Calculated properties

compound; space group; case; method; remark; result
Ta2O5 (amorphous, 4.7 surface OH per nm²); -; "surface O atom (bonded to 2 Ta, and to Ti of the adsorbate; 1.7 Å below the adsorbate-free surface's top heavy atom; one of 2 alike) beside the adsorbed product of the step O-H* + TiCl4 → O-TiCl3* + HCl, adsorbed at a surface density of 0.79 × 10¹⁴ per cm²"; PBEsol ΔSCF on r²SCAN+rVV10 geometries; "its lab check passed, but had no case like this; one small patch, and a learned potential made the glass; the surface is metastable, as it has a lower form; the product may have lower forms"; "O 1s binding energy (referenced to the vacuum level of the adsorbate-free surface, calibrated to one measured line) 535.22 eV; ΔBE(O 1s) vs. the substrate peak -0.12 eV"
α-cristobalite SiO2(101) with 4.9 Q3 silanols (single Si-OH) per nm²; -; "reaction O-SiHMe2* + O3 → O-SiMe2(OOOH)* (oxidant's insertion; following O-H* + SiH2Me2 → O-SiHMe2* + H2; the grafted Si is bonded to one O of the surface), periodic surface cell, 1.63 nm²"; r²SCAN+rVV10; -; "R(Si-O) in the transition-state geometry, new bond 3.58 angstrom; R(H-O) in the transition-state geometry, new bond 1.53 angstrom; TS bond length of the Si–H bond that is cleaved 1.59 angstrom; lower bound on the TS imaginary frequency 151 1/cm"
insertion channel of the gas-phase SiF2 + VCl4 reaction leading to V(SiClF2)Cl3; -; -; ωB97M-V//ωB97X-D3(BJ); this method missed its lab check on transition metals' reaction enthalpies; "298 K reaction enthalpy -119.3 kJ mol⁻¹; Gibbs free energy of reaction at 100 °C and 1 bar -62.7 kJ mol⁻¹; Gibbs free energy of reaction at 200 °C and 1 bar -46.3 kJ mol⁻¹; Gibbs free energy of reaction at 300 °C and 1 bar -29.9 kJ mol⁻¹; Gibbs free energy of reaction at 400 °C and 1 bar -13.5 kJ mol⁻¹"
Si3N4 capped with SiO2; -; "N atom (bonded to 3 Si at 1.72 to 1.91 Å; 1.9 Å from the defect's centre; 5.0 Å into the amorphous Si3N4 from the other interface) at a Si dangling bond (backed by three N) (charge -1; 6.9 Å into the amorphous Si3N4 from the interface) in a stack"; HSE06; one small model of the interface; ground-state IAO charge of N -1.10 e
Sb_Zn-doped Zn2SnO4 (P4122) at 3.12% Zn-site occupancy, 7.7×10²⁰ cm⁻³; -; dopants: neutral and periodic, site neighbors: 4 O, lattice: undoped r2SCAN, site symmetry: 2, SOC: off; LAK on r²SCAN geometries; "the same calculation in HSE06 missed its lab check; the Fermi level is uncertain"; "Fermi level relative to the valence band maximum 3.320 eV; upward shift of the absorption onset energy 1.050 eV"
amorphous In-Zn-O with In:Zn = 1:5; -; "O atom (bonded to 2 In and 3 Zn; 3.83 Å from the defect) at interstitial H (charge -1; as a hydroxyl; nearest metals Zn at 2.3 Å, Zn at 2.3 Å, Zn at 2.6 Å, In at 2.6 Å and In at 2.6 Å)"; LAK on r²SCAN geometries; "such values missed their lab check; a learned potential made the glass; metals trap two of the electrons, and in HSE06 such forms are almost never as stable as charge +1"; ¹⁷O quadrupolar coupling constant C_Q 2.11 MHz
chlorine incorporated in place of oxygen in an amorphous In-Zn-O network (In-to-Zn ratio of 5 to 1); -; O site with d(O–Zn) = 1.93 Å and d(O–In) = 2.10, 2.14 Å in the defect-free cell; DD-PBE0; "a learned potential made the glass; not checked against measurements; one site in one model; a lower form exists"; Fermi level, counted upwards from the conduction band minimum, at which the ion takes two electrons and parts into a neutral O vacancy and a distant ion (charge +1) 0.60 eV
wurtzite AlN; P6_3mc; (Hf_Al–Ca_Al) defect complex, charge -1, spin 1/2, about C1 symmetry, nucleus: Al with 4 N at 1.87 to 1.90 Å, 5.33 Å from the atom with the most spin; DD-PBE0 on HSE06 geometries; -; "e²qQ/h of ²⁷Al 2.26 MHz; Voronoi spin population of the atom 0.009 electrons"
trigonal ZrS2; P-3m1; 1T phase, [0001] uniaxial tensile loading, remaining stresses relaxed to zero; r²SCAN+rVV10; -; "σ_true (tension, ε = 12.5%) 1.45 GPa; σ_true (tension, ε = 15%) 1.38 GPa"
hexagonal La2O3; -; Co_La center, charge 0, spin 2, about Cs symmetry, nucleus: O with 1 Co at 1.95 Å and 3 La at 2.35 to 2.36 Å, 1.95 Å from the atom with the most spin; r²SCAN on HSE06 geometries; in a test radical the isotropic part was over 25% off the all-electron value; "isotropic hyperfine parameter a for ¹⁷O -15.6 MHz; electron–nuclear dipolar coupling constant T for ¹⁷O (A∥ = A_iso + 2T) -4.86 MHz"
bare Rh(111) surface; -; "N atom (bonded to 2 C and Al, and to Rh of the surface; one of 3 alike) of intact adsorbed Al(NMe2)3, adsorbed at a surface density of 1.01 × 10¹⁴ per cm²"; r²SCAN on r²SCAN+rVV10 geometries; -; "net Bader charge of the nitrogen atom in the ground state -1.35 e; net Bader charge of the core-ionized nitrogen atom, core-hole charge included -1.26 e; Bader electrons gained by the adsorbate upon core-hole creation (overestimates the charge transfer) 0.62"
ordered In0.5Ga0.5As; -; Ga PKA, CuAu-type ordered zinc blende, 4-fold As coordination, 144-atom cell, T = 0 K, PKA direction [0.79 -1 -0.08] at 30° to the closest bond, passing 0.6 Å from the Ga atom 4.1 Å ahead, one MD run, PKA energy 13.1 eV; r²SCAN molecular dynamics; -; "distance between the recoiling atom and its original site 6.77 fs into the recoil 0.40 angstrom; distance between the recoiling atom and its original site 8.7 fs into the recoil 0.52 angstrom; distance between the recoiling atom and its original site 12.72 fs into the recoil 0.74 angstrom; distance between the recoiling atom and its original site 17.13 fs into the recoil 0.95 angstrom; distance between the recoiling atom and its original site 27.78 fs into the recoil 1.36 angstrom; distance between the recoiling atom and its original site 39.45 fs into the recoil 1.73 angstrom"
aqueous conversion of [Pt(C5H7O2)(OH)3(H2O)2] (octahedral, singlet, ligand bound by 1 C) to [Pt(C5H7O2)(OH)3(H2O)] (octahedral, singlet, ligand bound by 2 carbonyl O); -; "balanced by liquid water; ligand, in any protonation state: acetylacetonate"; ωB97M-V/SMD//B3LYP-D4 with 12 explicit outer waters and a learned potential's vibrations; "not checked against measurements; unsure by about 10 kJ/mol"; ΔG°(25 °C) 1.0 kJ mol⁻¹
cubic Cu; Fm-3m; (111) cleavage through a layer of substitutional Sn on Cu sites, 18.09 Sn atoms/nm² (1 per primitive in-plane cell), charge-neutral supercell, cleaved between atomic layers 2.06 Å apart; PBEsol on rescaled r²SCAN geometries; not checked against measurements; "change in rigid work of separation per Sn atom relative to the pure crystal -0.60 eV; rigid-block cohesive strength estimated at the separation of maximum traction in r2SCAN 9.37 GPa; peak traction change Δσ_max/σ_max,0 relative to the pure crystal (estimated at the r²SCAN peak opening) -60.4 %"
bare (10-10)-oriented GaN surface; -; ordered monolayer of the thiol C6HF5S (R-SH → RS* + H*, R = pentafluorophenyl, H* on a surface anion), molecular coverage 2.43 nm⁻², 2 per periodic cell; rev-vdW-DF2; this kind of calculation missed its lab check; monolayer thickness d between the uppermost atoms of the uncoated substrate and of the molecules, neglecting H 5.1 angstrom
Ti5Si3; P63/mcm; Mn5Si3-type structure, in tension along [0001], other stresses relaxed; r2SCAN; "run without spin, though a magnetic state lies lower at the highest stress; past the first instability in r2SCAN"; "dilatation at 10% applied strain in tension 7.5 %; dilatation at 12.5% applied strain in tension 9.3 %; dilatation at 15% applied strain in tension 11.0 %; dilatation at 17.5% applied strain in tension 12.7 %; dilatation at 20% applied strain in tension 14.2 %; dilatation at 22.5% applied strain in tension 15.5 %"
amorphous Al2O3 on amorphous InGaZn4O7; -; "Ga atom (bonded to 4 O at 1.82 to 1.86 Å; 2.9 Å from the defect's centre; 0.5 Å into the amorphous InGaZn4O7 from the interface) at interstitial O (charge 0; 0.3 Å into the amorphous Al2O3 from the interface) in a stack"; PBEsol ΔSCF on HSE06 geometries; "atoms' shifts narrowly missed their lab check; one small model of the interface"; "Ga 2p chemical shift from the average binding energy in the bulk-like region of the amorphous InGaZn4O7 in the absence of the defect 0.38 eV; gallium 2p chemical shift excluding final-state screening, referred to the average photoemission line inside the amorphous InGaZn4O7 film without the defect 0.21 eV; Ga 2p final-state shift, referenced to the mean peak position in the interior of the pristine amorphous InGaZn4O7 0.17 eV"
amorphous form of Ga2O3; -; "O atom (bonded to 3 Ga; 2.90 Å from the defect) at an O vacancy (charge 0; the missing O was bonded to 3 Ga; nearest metals Ga at 1.4 Å, Ga at 1.7 Å, Ga at 2.3 Å, Ga at 3.0 Å and Ga at 3.6 Å)"; LAK on r²SCAN geometries; "such values missed their lab check; a learned potential made the glass"; ¹⁷O quadrupolar coupling constant C_Q 4.95 MHz
cubic Au; Fm-3m; one chlorine atom captured by a single vacancy, vacancies in thermal equilibrium, Cl2 partial pressure of 1 bar, neglecting compound formation; RPBE on rescaled r²SCAN geometries; not checked against measurements; "log10 of the chlorine solubility (atoms per host atom) at 100 °C -21.9; log10 of the chlorine solubility (atoms per host atom) at 400 °C -13.8; log10 of the chlorine solubility (atoms per host atom) at 800 °C -10.0"
amorphous Nb2O5 network; -; reaction Nb-O + NH3 → Nb-NH2 + H-O of one molecule with one Nb-O bond, attack at the Nb of one NbO6 unit, 2 Å bond taken as typical, leaving O shared by 2 Nb with a bridging angle of 148°; r²SCAN+rVV10; "barely checked against measurements; a learned potential made the glass; other bonds change too; probably about 0.2 eV too low, to judge by coupled cluster on molecules; the search is unsure in glasses with a metal; includes the molecule's move from another atom, where it may react more easily; the attacked bond doesn't fully break"; reaction barrier measured from the molecule's most stable state beside the bond 2.38 eV
Ge(100)-(2×1) with coadsorbed SH and H (one pair per dimer, all SH along one edge of the dimer row); -; "band of the antisymmetric C-H stretch of CH3 bonded to N (the lower in wavenumber of 2 such; 9 modes per cell) at the reacting site after the step S-H* + Hf(NMe2)4 → S-Hf(NMe2)3* + HNMe2, supercell cross-section 1.3 nm²"; r²SCAN+rVV10; the product may have lower forms; "harmonic wave number of the lowest-energy mode in the band 2981 1/cm; position of the band's highest-lying mode in the harmonic approximation 3014 1/cm; ω_harm for an E-field along the surface normal 2989 1/cm; harmonic frequency for in-plane polarization 3000 1/cm"
amorphous phase of In-Ga-Zn-O with 10:1:1 cation stoichiometry; -; "O atom (neighbours Zn at 1.92 Å (which has 4 O), Ga at 1.94 Å (4 O), In at 2.24 Å (4 O), In at 2.28 Å (5 O); 3.47 Å from the defect) at an O vacancy holding one H (charge 0; as H on metal; the missing O was bonded to 2 In and 1 Ga; nearest metals In at 2.1 Å, Ga at 2.2 Å, In at 2.4 Å, Zn at 3.8 Å and In at 3.9 Å)"; LAK on r²SCAN geometries; "a learned potential made the glass; it may ionize in a larger cell; this form is never the stable one in HSE06"; "l = 0 component of the spin population in the atom's PAW augmentation sphere 0.007 electrons; p component of the local spin magnetization in the PAW sphere 0.066 electrons"
regular Si-O bond adjacent to the HfSiO4/Si(001) interface; -; 0.1 Å into the Si from interface 1, the upper (001) face of Si against HfSiO4, total charge 0, reaction: Si-O + H2 → Si-H + H-O; RPBE; "one path at one site in one model; not checked against measurements"; "Ea,fwd 2.13 eV; reverse activation energy 1.03 eV; energy difference between final and initial states, E_f − Ei 1.10 eV"
Co2Si; Pnma; randomly placed Co vacancies, 6.2 per 100 lattice sites, or 9% of the Co sites, begun with parallel moments, atoms at rest, averaged over directions, two spin channels in parallel; PBEsol + Kubo-Greenwood; "may be somewhat high, as the method gives the perfect crystal a resistivity too; spin mixing could raise it; unreliable and perhaps mostly an artifact, as the method gives even the perfect crystal a sizable resistivity; the host has few or slow carriers, so it may be off severalfold; any ferromagnetism of this host is weak, and may not be real"; "ρ_res 142 uOhm cm; ρ_res/c (c = defect concentration) 23 μΩ cm per % of sites"
F-adsorbed GaAs(110) (θ = 17.7 F/nm², initially adsorbate-free surface); -; reaction F(g) → F(surface), 1.35 nm^2 surface supercell; rev-vdW-DF2//r²SCAN+rVV10; "r2SCAN+rVV10 missed its lab check on metals; a rebuilt layer, which a real surface needn't reach"; mean reaction energy between zero coverage and this coverage -4.39 eV
monoclinic HfO2; -; Hg_Hf center, charge -3, spin 1/2, about C1 symmetry, nucleus: O with 3 Hf at 2.03 to 2.15 Å, 2.55 Å from the atom with the most spin; r²SCAN on HSE06 geometries; "this charge is never the stable one; in a test radical the isotropic part was over 25% off the all-electron value"; "isotropic hyperfine parameter a for ¹⁷O -65.1 MHz; electron–nuclear dipolar coupling constant T for ¹⁷O (A∥ = A_iso + 2T) -4.86 MHz"
4H-SiC; P6_3mc; (Mg_Si–Be_Si) defect complex, at two h-type Si lattice sites, spin moment 1 μB in the -1 charge state and 0 μB in the -2 charge state, the -2 state being metastable rather than the lowest-energy form; r²SCAN + one-dimensional multiphonon theory with HSE06 coupling; "the spin is unsure; other routes probably dominate; such values missed their lab check badly, and real capture can be far faster"; hole-capture cross section of the -2 charge state at 300 K, direct multiphonon process 6.5e-16 cm²
AlH(CH3) on CO-covered, Al-terminated RuAl(100) (CO coverage 11.2 nm⁻²); -; cell cross-section 1.07 nm^2; rev-vdW-DF2; "this method missed its lab check on clean surfaces; the layer rearranges into a higher form than its reference, and a lower one may exist; an adsorbed state may be short-lived"; E_form (ref. Al(s), CH4(g)) 0.85 eV
hexagonal HfB2; P6/mmm; V_Hf–F complex, F coordination: 6 B + 2 Hf; r2SCAN; -; "QTAIM atomic charge q(F) -0.76 e; QTAIM atomic basin volume of F 9.1 Å³"
single sodium adatom on bare TiN(111) ending in Ti; -; -; rev-vdW-DF2; -; "adatom–Ti bond length (shortest) at the most stable site 3.29 angstrom; had at the global-minimum site (zero at the clean surface's outermost atom) 2.78 angstrom; Bader charge q in the most favorable site 0.70 e; unsigned Hirshfeld spin moment of the adatom in its ground-state adsorption site 0.02 Bohr magnetons"
orthorhombic ZrSi2; Cmcm; unsupported Ø 0.59 nm nanowire with [100] axial orientation, made, 6 atoms per unit cell, composition Zr2Si4; PBEsol on rescaled r²SCAN geometries; -; "largest atomic moment, m_max 0.09 Bohr magnetons; lowest site magnetic moment (largest moment taken as positive) 0.01 Bohr magnetons; sum of local magnetic moments per 6-atom cell 0.26 Bohr magnetons"
amorphous In-Ga-Zn oxide (In:Ga:Zn = 1:3:2); -; "O atom (bonded to 2 In, 1 Ga and 1 Zn; to 2 In and 1 Ga without the defect; 3.89 Å from the defect) at interstitial H (charge -1; as a hydroxyl; nearest metals Ga at 2.3 Å, Zn at 2.4 Å, Zn at 2.7 Å, In at 2.8 Å and Ga at 2.8 Å)"; r2SCAN; "not checked against measurements; a learned potential made the glass; metals trap two of the electrons, and in HSE06 such forms are almost never as stable as charge +1; includes a lasting rearrangement of the glass; without the cell's charged background, about 0.2 eV higher per unit of positive charge; with the core hole its sign may differ"; "ΔEB(O 1s, initial state) with respect to the pristine-film O average 0.16 eV; initial-state oxygen 1s core-electron binding energy minus that of the same atom without the defect -0.19 eV"